Task: estimate the r²SCAN on HSE06 geometries result for the C–Zn complex (CO–ZnAl) in alpha-alumina (charge 0, spin 1/2, about C1 symmetry, nucleus: O with 4 Al at 1.83 to 1.98 Å, 2.5 Å from the atom with the most spin) (remark: this charge is never the stable one).
Answer: ¹⁷O quadrupolar coupling constant CQ 2.54 MHz and net unpaired spin inside the atomic Voronoi polyhedron 0.056 electrons

Task: estimate the ωB97X-D3(BJ) result for the PtCl(CO)2 + GeH3Cl abstraction channel of the gas-phase PtCl2(CO)2 + GeH3 reaction.
Answer: entropy of activation at 298 K and 1 bar (doublet pathway, from separated reactants) -146.9 J/(mol K) and vibrational zero-point component of Δ‡H on the doublet PES referenced to the separated reactants 5.4 kJ mol⁻¹

Q: What does DFT (PBEsol) give for the fcc Rh Σ9 (221)[1-10] symmetrical tilt grain boundary containing Sn (1.15 solute atoms per nm²) (remark: the same calculation in r2SCAN missed its lab check)?
A: The E_seg at the most stable site (reference: most stable site in bulk Rh, negative = bound) is -0.29 eV.

Task: estimate the PBEsol on HSE06 geometries result for K incorporated on the Ga sublattice (KGa) in gallium nitride (charge -1, spin 1/2, about Cs symmetry, nucleus: K with 5 N at 2.33 to 3.12 Å, part of the defect, 2.33 Å from the atom with the most spin) (remark: the isotropic part lacks core polarization).
Answer: isotropic hyperfine constant a_iso of potassium-39 -4.57 MHz and anisotropic ³⁹K hyperfine constant b (A∥ = a + 2b) 7.51 MHz

Task: estimate the DD-PBE0 on HSE06 geometries result for the Ca–Ga complex (CaAl–GaAl) in aluminum nitride (charge +1, spin 1, about C1 symmetry, nucleus: N with 2 Al at 1.90 to 1.93 Å, 1 Ga at 1.95 Å and 1 Ca at 2.22 Å, with the most spin).
Answer: a_iso(¹⁴N) 11.8 MHz, axial part b of the ¹⁴N hyperfine interaction (A∥ = a_iso + 2b) 18.0 MHz, CQ(¹⁴N) 4.89 MHz and net unpaired spin inside the atomic Voronoi polyhedron 0.755 electrons

Task: estimate the RPBE//r²SCAN+rVV10 result for the reaction Sn* + 4 F* + 2 Ga(NMe2)3(g) → Sn vacancy + SnF2(NMe2)2(g) + 2 GaF(NMe2)2(g) at a top Sn atom (originally bonded to 5 O and 1 F) on fluorinated rutile SnO2(110) slab with 9.3 surface F per nm² (1.29 nm² cell) (remark: r2SCAN+rVV10 missed its lab check on which materials etch; sensitive to the slab's thickness).
Answer: energy change of the overall reaction per etched atom 1.87 eV

Q: What does rev-vdW-DF2//r²SCAN+rVV10 give for the reaction HF(g) → F(surface) + 1/2 H2(g) on clean Nb(110) surface after uptake of 1.1 F atoms/nm² (0.92 nm² cell) (remark: r2SCAN+rVV10 missed its lab check)?
A: The integral reaction energy at this coverage, averaged from zero coverage is -1.99 eV.

Q: What does LDA on r²SCAN+rVV10 geometries give for a free-standing (100) film of 8 cation layers cut from tetragonal (P42/nmc) HfO2 (indexed on a 3.6 × 3.6 × 5.2 Å cell, with 1 × (O replaced by NH) on each face per 37 Å² cell) (remark: not checked against measurements; it may have no barrier to the lower form; rough, as the bare film leaves this phase; only metastable)?
A: The surface functionalization energy per O replaced by NH (from the bare film, reactant NH3, byproduct H2O, negative if downhill) is 1.598 eV.

Q: What does DFT (r2SCAN) give for an O atom (bonded to 4 In; 3.42 Å from the defect) at interstitial H (charge -1; as a hydroxyl; nearest metals In at 2.6 Å, In at 2.6 Å, In at 2.7 Å, In at 2.8 Å and In at 3.1 Å) in amorphous In-Ga-Zn oxide (In:Ga:Zn = 10:1:1) (remark: such values missed their lab check; a learned potential made the glass; it may ionize in a larger cell; metals trap two of the electrons, and in HSE06 such forms are almost never as stable as charge +1)?
A: The ¹⁷O quadrupolar coupling constant C_Q is -2.08 MHz and the η (EFG) is 0.61.

Q: What does ωB97M-V//ωB97X-D3(BJ) give for the gas-phase dissociative ionization e⁻ + Rh(NMe2)3 → Rh(NMe2)2 + NMe2⁺ (rearranged) + 2 e⁻ (remark: not checked against measurements)?
A: The thermochemical threshold at 0 K is 8.02 eV.

Q: What does DFT (r2SCAN) give for a Ca interstitial defect (Ca(i)) in α-quartz germanium dioxide in P3121 (in the lowest form on its migration path) (remark: not checked against measurements)?
A: The charge-state +2 relaxation volume, Fermi level pinned to the valence band edge is 18.5 Å³ and the relaxation volume ΔV_rel of the +2 charge state, Fermi energy at the conduction band edge is 31.9 Å³.

Q: What does r²SCAN+rVV10 on rescaled r²SCAN geometries give for iodine trapped by the nickel vacancy in nickel monoaluminide in Pm-3m (I next to 8 Al and 6 Ni, including the vacancy's formation, I taken from HI with release of H2, removed Ni referred to the pure element) (remark: not checked against measurements)?
A: The E_sol (no ZPE) is 6.69 eV and the solution energy including r2SCAN zero-point energy is 6.71 eV.

Q: What does r²SCAN+rVV10 give for a free-standing ZrO2 slab (parent phase: monoclinic P21/c, orientation: (001), cation layers: 6) (2×1 cell, bare, doped with 2 Gd for Zr and 1 O vacancy per 54 Å² cell, dopants in the outermost cation layer) (remark: not checked against measurements)?
A: The average bond-vector distortion on doping, cation layer 1 counted from the dopant side is 0.67 Å, the average bond-vector distortion on doping, cation layer 2 counted from the dopant side is 0.30 Å, the average bond-vector distortion on doping, cation layer 3 counted from the dopant side is 0.14 Å, the average bond-vector distortion on doping, cation layer 4 counted from the dopant side is 0.07 Å, the average bond-vector distortion on doping, cation layer 5 counted from the dopant side is 0.05 Å and the average bond-vector distortion on doping, cation layer 6 counted from the dopant side is 0.04 Å.

Task: estimate the r²SCAN+rVV10 result for the band of the wag of GeH2 bonded to Ge and Si (mixed with the twist of GeH2 bonded to Ge and Si; bend of SiH bonded to three Si; one mode per cell) at the reacting site after the step Ge2H6(g) → Ge2H5* + H* (at the two atoms of one dimer (bare Si and bare Si)) on otherwise H-covered Si(001)-2×1 (2.4 nm² cell) (remark: not checked against measurements; the product may have lower forms).
Answer: IR band intensity per simulation cell (electric field along the surface normal) 25 km/mol

Task: estimate the HSE06 on r²SCAN geometries result for a Ga atom (bonded to 4 O; 3.76 Å from the defect) at an O vacancy holding two H (charge 0; as two H on metals; the missing O was bonded to 4 Zn; nearest metals Zn at 1.6 Å, Zn at 1.8 Å, Zn at 2.3 Å, Zn at 2.6 Å and Zn at 3.4 Å) in amorphous Ga-Zn-O with Ga:Zn = 1:2 (remark: such values missed their lab check; a learned potential made the glass).
Answer: C_Q(⁷¹Ga) 16.8 MHz

Task: estimate the hybrid DFT (HSE06) result for near-interface C_Si in the Si4O5N2/Si(001) system (1.5 Å into the amorphous Si4O5N2 from interface 2, at a site bonded to 1 N + 3 O) (remark: one site in one model).
Answer: net spin magnetic moment in charge state 0 0.00 μB, C–O bond length, the shortest bond of the C atom, in charge state 0 1.372 Å and atomic charge of C in the intrinsic atomic orbital basis, charge state 0 0.73 e

Q: What does hybrid DFT (HSE06) give for a Ta interstitial defect (Ta(i)) in beta-silicon nitride (net spin 0 μB at charge -1 and 1 μB at charge -2, in a metastable form at charge -1) (remark: one charge is never the lowest (negative U); a lower electronic state was found; the same atoms are lower as another defect; such values missed their lab check)?
A: The E_rel (q = -1, from the q = -2 geometry) is 0.56 eV, the Huang–Rhys factor on the q = -1 potential energy surface, starting from the q = -2 structure is 9.4, the effective harmonic phonon energy of the q = -1 potential energy curve in the -1/-2 configuration coordinate diagram is 45 meV, the E_rel (q = -2, from the q = -1 geometry) is 0.55 eV, the Huang–Rhys factor on the q = -2 potential energy surface, starting from the q = -1 structure is 9.0 and the effective harmonic phonon energy of the q = -2 potential energy curve in the -1/-2 configuration coordinate diagram is 47 meV.

Task: estimate the DFT (r2SCAN) result for the vacancy–H complex (V(C)–H(i)) in zincblende silicon carbide (3C polytype, charge +1, Cs but nearly C2v symmetry, local vibrational mode: the highest of 2, mainly a stretch of Si-H) (remark: rough, as the stretch pulls hard on its neighbours).
Answer: harmonic frequency shift on replacing the defect's hydrogen with deuterium -402.9 cm-1 and ν(H)/ν(D) (harmonic, H → D at the defect) 1.362

Q: What does r²SCAN + T-matrix and Boltzmann transport give for Ta incorporated on the Ga sublattice (TaGa) in gallium arsenide (charge +2, no free-carrier scattering, 1e20 defects/cm³) (remark: this method missed its lab check on dopants that give free carriers; the defect's scattering is probably a little low)?
A: The κ_lat at room temperature with the defect modeled as a pure force-constant perturbation is 25.6 W m⁻¹ K⁻¹.

Q: What does ωB97X-D3(BJ) give for an intermediate of the gas-phase oxidative addition Rh(Me-amd)(CO) + H2S → RhH(Me-amd)(SH)(CO) (singlet, with both the old and the new bonds; Me-amd: N,N'-dimethylacetamidinate)?
A: The scissile S–H bond distance is 1.49 Å, the Mayer bond order of the S–H bond broken in the reaction is 0.67, the Rh-S bond distance (bond that forms during the reaction) is 2.37 Å, the Mayer bond order of the Rh–S bond formed in the reaction is 0.60, the Rh-H bond distance (bond that forms during the reaction) is 1.73 Å and the Mayer bond order of the Rh–H bond formed in the reaction is 0.37.

Task: estimate the rev-vdW-DF2 result for CH3NCH2(ads) → CH3NCH(ads) + H(ads) on Al-terminated Ni2Al3(10-11) (remark: this method missed its lab check).
Answer: activation energy (Ea) relative to the adsorbed reactant state 0.68 eV and transition-state energy referenced to the vapor-phase reactant -1.84 eV

Task: estimate the r²SCAN on HSE06 geometries result for Pt on C's site in C in Fd-3m (charge +1, spin 1/2, about C3v symmetry, nucleus: C with 4 C at 1.49 to 1.56 Å, 4.35 Å from the atom with the most spin, mean of 3 alike) (remark: in a test radical the isotropic part was over 25% off the all-electron value).
Answer: ¹³C isotropic hyperfine parameter a_iso 9.23 MHz and b(¹³C) (where A∥ = a + 2b) 1.75 MHz

Task: estimate the r²SCAN on r²SCAN+rVV10 geometries result for reacted GeH4 (split into GeH3 (on Cu) and H (on Cu)) on bare (100)-oriented copper surface (coverage 0.99 per nm²) (remark: other products may be lower).
Answer: work function with the adsorbate present 4.46 eV

Task: estimate the ωB97X-D3(BJ) result for the gas-phase ligand exchange Co(tmeda)Cl2 + Zn(C2H5)2 → Co(tmeda)(C2H5)Cl + Zn(C2H5)Cl (tmeda: tetramethylethylenediamine).
Answer: R_Co–Cl (reacting bond in reactant 1) 2.21 Å, MBO(Co–Cl) for the reacting bond in the first reactant 0.85, Co partial charge in the first reactant (Hirshfeld scheme) 0.26 e, R_Zn–C (reacting bond in reactant 2) 1.96 Å, Mayer bond order of the reacting Zn-C bond in the second reactant 0.97 and Zn Hirshfeld charge (reactant 2) 0.48 e